According to transition-state theory on optB88-vdW//r²SCAN+rVV10 (no better than guessing on published processes), the initial uptake of tetrakis(ethylmethylamido)hafnium with no inhibitor on Ru(0001) capped with a disordered RuO2 layer bearing 3.8 OH/nm² (ruthenium native-oxide model) vs. amorphous SiO2 with 4.1 OH/nm² (precursor partial pressure 10 Pa) (remark: r2SCAN+rVV10 missed its lab check on sticking probabilities; first steps on ideal surfaces, not a film's selectivity; one patch of a glass that a learned potential made; the slab has a lower form; this approach missed its lab check on selectivity; uptake on SiO2 may be too high; uptake on oxidised Ru may be too high) has an orders of magnitude in uptake-rate ratio, oxidized Ru over SiO2, at 150 °C of 0.0, an orders of magnitude in uptake-rate ratio, oxidized Ru over SiO2, at 250 °C of 0.0 and an orders of magnitude in uptake-rate ratio, oxidized Ru over SiO2, at 350 °C of 0.0.
According to rev-vdW-DF2//r²SCAN+rVV10, the reaction Mo(CO)6 → Mo(CO)5* + CO* at a full inhibitor layer of octylphosphonic acid (bound by OctPO3H2 → PC8H18O3* + ½ H2; 5.0 per nm²) on clean TiN (100) facet (surface cell area 1.78 nm²) (remark: not checked against measurements; a surface atom is drawn up, over an unknown barrier; from a constrained structure, not a true saddle; its electronic state is in doubt) has an activation barrier from the adsorbed state of 6.17 eV.
At the r²SCAN+rVV10 level, tricarbonyl(trimethylenemethane)ruthenium adsorbed on a full inhibitor layer of (dimethylamino)trimethylsilane (bound by SiMe3(NMe2) + H* → SiC3H9* + C2H7N; 2.8 per nm²), less one molecule per cell, on native cobalt oxide, modelled as wurtzite CoO(0001) with 5.7 bridging OH/nm² (surface cell area 1.40 nm²) shows a shortest distance from the molecule's O to the surface's H of 2.11 Å, a height of the precursor Ru atom above the topmost heavy atom of the undisturbed layer of 1.0 Å and a Bader charge of the adsorbate of -0.04 e.
According to transition-state theory on r²SCAN+rVV10, MoO2Cl2 adsorbed on a full inhibitor layer of phenol (bound by phenol + OH* → C6H5O* + H2O; 4.1 per nm²), less one molecule per cell, on a-SiO2 (4.1 OH/nm²) (surface cell area 1.45 nm²) (remark: not checked against measurements; one patch of a glass that a learned potential made; the slab has a lower form; with estimated vibrations) has a lg(k_des/s⁻¹), molecular desorption, T = 250 °C of 12.2.
According to transition-state theory on ωB97M-V//r²SCAN+rVV10, the reaction SiMe3(NMe2) → SiC4H12N* + CH3* (SiMe3(NMe2) = (dimethylamino)trimethylsilane) on pristine amorphous Al2O3 (1.11 nm² surface unit cell, gas-phase pressure of 10 Pa) (remark: r2SCAN+rVV10 missed its lab check on sticking probabilities; one patch of a glass that a learned potential made) has a log10 of the rate constant from the adsorbed state in s⁻¹ at 250 °C of 2.5, a log10 of the backward rate constant (s⁻¹) at 250 °C of -3.2 and a log10 of forward reaction events per site per second at 250 °C, disregarding the reverse reaction of 2.5.
According to rev-vdW-DF2//r²SCAN+rVV10, the reaction Hf(MeCp)2Me2 → C14H19Hf* + H* (by C-H scission; Hf(MeCp)2Me2 = dimethylbis(methylcyclopentadienyl)hafnium) at a full inhibitor layer of butanethiol (bound by BuSH → C4H9S* + ½ H2; 6.1 per nm²), less one molecule per cell, on clean W(110) surface (surface cell area 1.48 nm²) (remark: not checked against measurements; the reference layer relaxed to a lower form) has an apparent activation energy relative to the separated reactants of 2.02 eV, an activation barrier from the adsorbed state of 2.60 eV and a change in transition-state energy on inhibition, inhibited minus uninhibited, most favourable site on each surface of 4.09 eV.
At the transition-state theory on r²SCAN+rVV10 level, the reaction C8H10N* + H2 → PhNMe2 + H* at a full inhibitor layer of N,N-dimethylaniline (bound by PhNMe2 → C8H10N* + ½ H2; 1.9 per nm²) on clean Ru(0001) surface (1.57 nm² surface unit cell, gas-phase pressure of 10 Pa) (remark: this method missed its lab check on layers' densities and losses; a lower path may exist; the saddle may be that of another motion) shows an activation energy for reaction out of the adsorbed state from the Arrhenius equation at 250 °C of 0.52 eV, a log10 A (s⁻¹), reaction from the adsorbed state, 250 °C of 11.9, a log10 of the rate constant from the adsorbed state in s⁻¹ at 250 °C of 7.0, a log10 of the backward rate constant (s⁻¹) at 250 °C of 2.4 and a decadic logarithm of the reaction probability per incident molecule at 250 °C of -12.8.
At the transition-state theory on rev-vdW-DF2//r²SCAN+rVV10 level, the reaction Ru(tmm)(CO)3 → Ru(CO)3* + tmm* (Ru(tmm)(CO)3 = tricarbonyl(trimethylenemethane)ruthenium) at a full inhibitor layer of p-toluidine (bound by toluidine → C7H8N* + ½ H2; 4.0 per nm²) on clean Cu(111) surface (1.48 nm² surface unit cell, gas-phase pressure of 10 Pa) (remark: not checked against measurements; a surface atom is drawn up, over an unknown barrier; from a constrained structure, not a true saddle; its electronic state is in doubt; the final products' energy is unknown; with estimated vibrations) shows a lg(r_net / s⁻¹) per site, competing pathways excluded, T = 150 °C of -41.7, a lg(r_net / s⁻¹) per site, competing pathways excluded, T = 250 °C of -33.8 and a lg(r_net / s⁻¹) per site, competing pathways excluded, T = 350 °C of -28.4.
At the transition-state theory on rev-vdW-DF2//r²SCAN+rVV10 level, the reaction O-H* + HfCp(OMe)3 → O-Hf(OMe)3* + CpH (HfCp(OMe)3 = (cyclopentadienyl)trimethoxohafnium) at a full inhibitor layer of aniline (bound by aniline + OH* → C6H6N* + H2O; 4.2 per nm²), less one molecule per cell, on amorphous HfO2 with 6.7 OH per nm² (1.19 nm² cell, gas at 10 Pa) (remark: not checked against measurements; a higher saddle may lie on the way; one patch of a glass that a learned potential made; the top may be a constrained point on the way into the layer; with estimated vibrations) shows a lg(r_net / s⁻¹) per site, competing pathways excluded, T = 150 °C of -11.3, a lg(r_net / s⁻¹) per site, competing pathways excluded, T = 250 °C of -10.9 and a lg(r_net / s⁻¹) per site, competing pathways excluded, T = 350 °C of -10.6.
According to transition-state theory on rev-vdW-DF2//r²SCAN+rVV10, the reaction N-H* + MoF6 → N-MoF5* + HF on θ-TaN(0001) with every next-layer N site taken by NH (0.89 nm² surface unit cell, gas-phase pressure of 10 Pa) (remark: this method missed its lab check on sticking probabilities; includes a rearrangement of the surface; its electronic state is in doubt) has a lg(r_net / s⁻¹) per site, competing pathways excluded, T = 150 °C of -3.1, a lg(r_net / s⁻¹) per site, competing pathways excluded, T = 250 °C of -2.7, a lg(r_net / s⁻¹) per site, competing pathways excluded, T = 350 °C of -2.4 and a lg(r_net / s⁻¹) per site, competing pathways excluded, T = 450 °C of -2.2.
According to transition-state theory on rev-vdW-DF2//r²SCAN+rVV10, the reaction [C6H13S]* + MoO2Cl2 → Cl* + [C6H13S]MoO2Cl* at a full inhibitor layer of hexanethiol (bound by HexSH → C6H13S* + ½ H2; 5.9 per nm²) on bare Mo(110) (1.54 nm² cell, gas at 10 Pa) (remark: not checked against measurements; from a constrained structure, not a true saddle; other bonds change too; the top may be a constrained point on the way into the layer; with estimated vibrations) has a log10 of the rate constant from the adsorbed state in s⁻¹ at 400 °C of -7.7.
According to RPBE//r²SCAN+rVV10, the reaction Ru(EtCp)(dmpd) → C14H19Ru* + H* (by C-H scission; Ru(EtCp)(dmpd) = (2,4-dimethylpentadienyl)(ethylcyclopentadienyl)ruthenium) on clean Co(0001) surface (surface cell area 0.84 nm²) (remark: not checked against measurements) has a ΔEr for forming the adsorbed products from the non-interacting reactants, with the surface annealed of 1.26 eV.